Within PBEsol, the (10-11) surface of alpha-Ga2O3 in R-3c (8.3 Å film) is found to have a CBM depth below vacuum of 5.42 eV. Experimentally, Ga2O3 (C2/m) has an electron affinity of 4 eV (approximate).